Calculated properties

Crystal  System  Theory  Remark  Result
amorphous multicomponent oxide with In, Ga and Zn cations in a mole ratio of 1:3:2  O atom (bonded to 2 Ga and 1 Zn; 3.53 Å from the defect) at interstitial H (charge -1; as a hydroxyl; nearest metals Ga at 2.4 Å, Zn at 2.6 Å, In at 3.0 Å, Ga at 3.1 Å and Zn at 3.3 Å)  HSE06 on r²SCAN geometries  such values missed their lab check; a learned potential made the glass; metals trap two of the electrons, and in HSE06 such forms are almost never as stable as charge +1; includes a lasting rearrangement of the glass  electric quadrupole coupling constant C_Q of the O-17 nucleus 6.07 MHz
amorphous multicomponent oxide with In, Ga and Zn cations in a mole ratio of 3:1:2  O atom (bonded to 1 In, 1 Ga and 1 Zn; 2.71 Å from the defect) at an O vacancy holding one H (charge -1; as H on metal; the missing O was bonded to 1 In, 1 Ga and 2 Zn; nearest metals Zn at 1.9 Å, Ga at 1.9 Å, Zn at 2.4 Å, In at 3.2 Å and Ga at 3.4 Å)  r2SCAN meta-GGA  such values missed their lab check; a learned potential made the glass; it may ionize in a larger cell; metals trap two of the electrons, and in HSE06 such forms are almost never as stable as charge +1  electric quadrupole coupling constant C_Q of the O-17 nucleus 5.57 MHz; quadrupolar asymmetry parameter ηQ 0.45
amorphous multicomponent oxide with In, Ga and Zn cations in a mole ratio of 1:1:4  O atom (bonded to 1 In, 1 Ga and 1 Zn; to 1 In, 1 Ga and 2 Zn without the defect; 1.99 Å from the defect) at interstitial H (charge -1; as a hydroxyl; nearest metals Zn at 2.5 Å, In at 2.5 Å, Zn at 2.6 Å, Zn at 2.6 Å and In at 2.7 Å)  LAK on r²SCAN geometries  such values missed their lab check; a learned potential made the glass; it may ionize in a larger cell; metals trap two of the electrons, and in HSE06 such forms are almost never as stable as charge +1; includes a lasting rearrangement of the glass  electric quadrupole coupling constant C_Q of the O-17 nucleus 4.04 MHz
amorphous multicomponent oxide with In, Ga and Zn cations in a mole ratio of 4:2:3  O atom (bonded to 2 In and 1 Ga; 3.39 Å from the defect) at interstitial H (charge -1; as H on metal; nearest metals In at 1.8 Å, In at 2.2 Å, Zn at 2.4 Å, In at 2.5 Å and In at 3.1 Å)  LAK on r²SCAN geometries  such values missed their lab check; a learned potential made the glass; usually not the lowest form at this charge  electric quadrupole coupling constant C_Q of the O-17 nucleus 4.09 MHz
amorphous In-Ga-Zn oxide (In:Ga:Zn = 1:3:6)  O atom (bonded to 3 Zn; 3.92 Å from the defect) at interstitial H (charge +1; as a hydroxyl; nearest metals Ga at 2.4 Å, Zn at 2.6 Å, Zn at 2.7 Å, Zn at 2.8 Å and Ga at 3.2 Å)  HSE06 on r²SCAN geometries  such values missed their lab check; a learned potential made the glass  electric quadrupole coupling constant C_Q of the O-17 nucleus 5.14 MHz
InGaZnO4 (amorphous, low density, 5.24 g/cm³)  O atom (bonded to 1 In, 1 Ga and 1 Zn; 3.11 Å from the defect) at an O vacancy (charge 0; the missing O was bonded to 1 In, 1 Ga and 1 Zn; nearest metals Zn at 1.6 Å, Ga at 1.8 Å, In at 2.5 Å, Zn at 2.6 Å and In at 3.1 Å)  LAK on r²SCAN geometries  such values missed their lab check; a learned potential made the glass  electric quadrupole coupling constant C_Q of the O-17 nucleus 4.89 MHz
non-crystalline In-Zn oxide of metal composition In:Zn = 1:2  O atom (bonded to 1 In and 3 Zn at 2.01 to 2.17 Å), undefected host, quenched structure no. 1  r²SCAN with semicore states  such values missed their lab check; a learned potential made the glass  electric quadrupole coupling constant C_Q of the O-17 nucleus 3.64 MHz
amorphous multicomponent oxide with In, Ga and Zn cations in a mole ratio of 2:1:1  O atom (bonded to 1 In, 2 Ga and 1 Zn; 3.55 Å from the defect) at interstitial H (charge -1; as a hydroxyl; nearest metals In at 2.5 Å, Zn at 2.6 Å, Ga at 2.6 Å, In at 2.6 Å and In at 3.0 Å)  LAK on r²SCAN geometries  such values missed their lab check; a learned potential made the glass; it may ionize in a larger cell; metals trap two of the electrons, and in HSE06 such forms are almost never as stable as charge +1; includes a lasting rearrangement of the glass  electric quadrupole coupling constant C_Q of the O-17 nucleus 3.14 MHz